crystal & symmetry & system & method & remark & result \\
\hline
gaseous Hf(tBu)Cl3 & - & name: (tert-butyl)trichlorohafnium & binary-encounter-Bethe (BEB) theory on Hartree-Fock orbitals with an ωB97M-V threshold & not checked against measurements; Hartree-Fock's electronic state may differ from DFT's & peak total electron-impact ionization cross section 22.9 Å²; electron energy at the peak of the ionization cross section 74 eV \\
Mo$_{5}$Si$_{3}$ & #140 & Mo_Si–Si_i defect pair, lowest-energy structure identified & PBEsol + dilute-defect thermodynamics & not checked against measurements & effective (Arrhenius) formation energy at 300 °C (stoichiometric crystal) 5.59 eV; effective (Arrhenius) formation energy at 300 °C (0.2 at.% excess Mo) 5.10 eV; effective (Arrhenius) formation energy at 300 °C (0.2 at.% excess Si) 6.11 eV \\
amorphous Ga-Zn oxide (Ga:Zn = 1:2) & - & O atom (bonded to 3 Zn; 3.43 Å from the defect) at an O vacancy (charge +2; the missing O was bonded to 1 Ga and 2 Zn; nearest metals Zn at 2.1 Å, Ga at 2.5 Å, Zn at 2.5 Å, Ga at 2.6 Å and Ga at 3.7 Å) & LAK on r2SCAN geometries & such values missed their lab check; a learned potential made the glass; the sign means little, as η is near 1 & quadrupole coupling C_Q of ¹⁷O -3.01 MHz \\
gas-phase dissociative electron attachment e⁻ + Zr(OtBu) → Zr⁻ + OtBu & - & - & r2SCAN-D4//ωB97X-D3(BJ) & not checked against measurements; an atom's spin-orbit lowering may be too small & thermochemical threshold energy at 0 K 4.18 eV \\